At the HSE06 level, CdZn4Se5 (I-4m2) (on the lattice of MgZn4Se5) shows a lowest optical phonon at the zone centre (negative if imaginary) of 42.50 cm⁻¹.